DFT results

We ran hybrid DFT (HSE06) on a neutral C vacancy in Si5C [P2/m] (48-atom cell, Si-rich) (remark: doubtful: it includes the strain energy of another functional's geometry) and found that its defect formation energy is 3.1 eV. When a neutral vacancy on the yttrium sublattice (next to 3 As and 3 S) in triclinic Y6As2PS3 [P-1] (pure-element reservoirs, 36-atom supercell) is calculated with DFT (PBEsol), the defect formation energy is 3.2 eV. When a neutral vacancy on the cesium sublattice in trigonal Cs2ScCoBr6 [P-3m1] (pure-element reservoirs, 30-atom supercell) is calculated with SevenNet-0 (machine-learned potential), the defect formation energy is 2.1 eV. When a neutral silver self-interstitial in tetragonal NaAgC2 [P4/mmm] (pure-element reservoirs, 32-atom supercell) is calculated with PET-OMat-S (machine-learned potential), the defect formation energy is 0.9 eV. When a neutral rhodium-on-indium antisite defect in rhombohedral SrRhZnIn [R3m] (pure-element reservoirs, 32-atom supercell) is calculated with r²SCAN+SOC (remark: doubtful: it includes the strain energy of another functional's geometry), the defect formation energy is 0.7 eV. When a neutral O interstitial in La3Zn8In3 [C2/m] (28-atom cell, from the pure elements) is calculated with MACE-MPA-0 (machine-learned potential) (remark: doubtful), the defect formation energy is -3.4 eV. When a neutral vacancy on the barium sublattice (14-fold site) in orthorhombic Ba3Au [Cmcm] (Au-rich limit, 24-atom supercell) is calculated with hybrid DFT (HSE06) (remark: doubtful: it includes the strain energy of another functional's geometry), the defect formation energy is 0.7 eV. When a neutral vacancy on the antimony sublattice (next to 1 Co and 3 Fe) in rhombohedral Ti2FeCoSb2 [R3m] (pure-element reservoirs, 24-atom supercell) is calculated with SevenNet-0 (machine-learned potential), the defect formation energy is 3.2 eV.